First-principles data

When Pd substituting for Au in LaAuAl3 in I4mm (1 in 5) is calculated with r2SCAN, the density of states within about 0.4 eV of the Fermi level is 0.298 states/eV per atom.
We ran vdW-DF-cx on VNbO4 (vanadium niobium oxide) in F222, #22 and found that its net moment is 0.3 μB per atom.
When a freestanding sheet of Sn3S2Se4 in Cm, #8 (layer count 1) is calculated with LDA, the energy of formation is -0.3 eV per atom.
We ran PBEsol on the (11-20) face of CuPt-ordered InP0.5As0.5 (4.2 Å thick film) and found that its ionization potential is 5.2 eV.
We ran PBEsol on a freestanding sheet of InS (indium sulfide) and found that its electron affinity is 4.6 eV.
When a neutral W vacancy (next to 3 S and 3 Se) in W2SSe3 in P3m1 (24-atom cell) is calculated with LDA (remark: doubtful), the net spin moment of the cell is 0.359 μB and the largest spin moment on one atom is 0.062 μB.
We ran HSEsol on Zn substituting for Ga (site 3 of 4) in Ga4Se3S in P3m1 (1 in 16) and found that its computed widest gap near the Fermi level is 1.046 eV and its computed gap between filled and empty levels is 0.000 eV.
We ran PBEsol on the (100) face of CoNiSi4 (cobalt nickel silicide) in Pmmn, #59 (3.8 Å thick film) and found that its mean distance to the nearest neighbour is 2.282 Å, its distance between the film's outermost nuclei is 2.063 Å and its shortest distance between two atoms is 2.271 Å.
When LiFe2ZnAs2 (lithium iron zinc arsenide) in Pmma, #51 is calculated with PBEsol, the energy of formation is -0.3 eV per atom.
When the (100) surface of orthorhombic ZnGeN2 in Pna21 (5.5 Å film) is calculated with PBE, the computed band gap is 1.5 eV. Experimentally, bulk ZnGeN2 (Pna21) has a band gap of 3.4 eV (photoluminescence).
When the (100) surface of TiWO4 in I-4m2 (7.8 Å film) is calculated with PBEsol, the work function is 3.9 eV.
When substitutional bromine on the sulfur site (Br_S) in HfTiS2Se2 in P-3m1, #164 (doped with 25% bromine) is calculated with PBE+D3(BJ), the lattice constant a is 3.567 Å, the lattice constant c is 11.81 Å, the mean distance from the doped site to its 3 nearest neighbours is 2.666 Å and the change in volume per atom is 3.679 %.
We ran PBE on ScInSi2O7 in C2 and found that its mean electron mass is 0.54 electron masses.
We ran PET-OMat-S (machine-learned potential) on the (100) face of ordered Sc0.75Ga0.25N in I4/mmm, #139 (6.7 Å thick film) and found that its surface energy is 1.0 J/m².
We ran PBEsol on the (100) surface of CeFeSi in P4/nmm (6.0 Å film) and found that its net moment is 0.0 μB per atom.
We ran AM05 on CoNiBr4 in C2/m (remark: doubtful: it includes the strain energy of another functional's geometry) and found that its energy of formation is -0.3 eV per atom.
We ran PBE on a neutral vacant tungsten site (Va_W) (site 1 of 4) in W2MoN3 (tungsten molybdenum nitride) in P3m1, #156 (48 atoms per supercell, pure elements as reference) and found that its defect formation energy is 1.2 eV.
We ran PBE+rVV10L on a freestanding sheet of NbMoSe4 (niobium molybdenum selenide) in Pmma, #51 (4L) (remark: doubtful: the cell may not be fully relaxed) and found that its density of states within about 0.2 eV of the Fermi level is 0.621 states/eV per atom.
We ran PBE0@PBE on the (001) face of La2CdSnO6 (lanthanum cadmium tin oxide) in P21/c, #14 (9.0 Å thick film) and found that its computed band gap is 4.0 eV.
When a neutral Se-on-Ge antisite in a sheet of GeSSe (under -1% of biaxial strain in its plane, 36-atom cell) is calculated with PBEsol, the height between the outermost atoms is 2.998 Å, the mean outward shift of the defect site's first shell of neighbours is 0.073 Å and the largest shift of a host atom is 0.107 Å.
We ran LDA on SnGe2N4 in P21/m and found that its computed band gap is 1.2 eV.
We ran LAK on ordered Sn0.5Si0.5O2 in Pmn21, #31 and found that its computed band gap is 3.1 eV.
We ran PBEsol on the (010) face of ordered PtGe0.5Si0.5 in Pmc21, #26 (6.0 Å thick film) and found that its work function is 4.9 eV.
When a film with its surfaces parallel to the (001) planes of TiO2 (titanium oxide) (approximately 9 Å thick) is calculated with LDA, the ionization potential is 6.7 eV.